{"compound": "a regular Si-Si bond with added H and Cl near the interface of nitrided SiO2 on Si(001)", "system": "1.2 Å into the Si from interface 1", "method": "HSE06", "remark": "one site in one model; shallow levels aren't counted", "thermodynamically stable charge state across the entire band gap of Si [e]": 0.00}
{"compound": "Si dangling bond (Si_3≡Si•) with added F near the HfSiO₄/Si(001) interface", "system": "0.7 Å into the Si from interface 1, the upper (001) face of Si against HfSiO4", "method": "HISS", "remark": "one site in one model; shallow levels aren't counted; a lower structure may be missing", "thermodynamically stable charge state across the entire band gap of Si [e]": 0.00}